galena (PbS) (Fm-3m): calculated and measured properties

Young's modulus: expt.: 83.3 GPa (galena); 70.2 GPa (300 K, ultrasonic pulse-echo) | calculated: SCAN 82.88 GPa; LDA 88.82 GPa; MACE-MPA-0 (machine-learned potential) 64.8 GPa; r2SCANh 83.9 GPa; r2SCAN+rVV10 84 GPa; HSE06 82.78 GPa; PBE0 83.7 GPa; HSEsol 89.3 GPa; PET-OMat-S (machine-learned potential) 67 GPa; PBE+D3 81.6 GPa; PBEsol 83.99 GPa; r2SCAN 81.61 GPa; WC 81.53 GPa; SevenNet-0 (machine-learned potential) 59.26 GPa